First-principles data

compound  space group  case  theory  remark  result
tetragonal barium titanate  P4mm  Na_Ti, chemical potentials referenced to the elemental phases  HSE06  the perfect host is probably unstable at 0 K; a hybrid suits this metal reservoir poorly; not checked against measurements  formation energy with Fermi level at valence band top (charge +1) 9.16 eV
cubic scandium oxide  -  Pt_i, optimal growth conditions for doping, Pt at 0 eV on a chemical-potential scale where the pure element is 0  r2SCAN with HSE06 band edges  a lower state may be missing; the guest may have taken a host atom's site; not checked against measurements  formation energy with Fermi level at valence band top (charge -2) 14.31 eV
silicon carbodiimide nitride  Aea2  Pt_C, at chemical potentials of 0 eV (Pt) and 0 eV (C) with respect to the elemental reference phases  r2SCAN with HSE06 band edges  the host itself is unstable; the chemical potentials are unsure; not converged with the cell's size; not checked against measurements  formation energy with Fermi level at valence band top (charge +2) 4.33 eV; formation energy with Fermi level at valence band top (charge 0) 4.68 eV; formation energy with Fermi level at valence band top (charge -1) 7.97 eV; formation energy with Fermi level at valence band top (charge -2) 11.97 eV; formation energy with Fermi level in mid gap 4.68 eV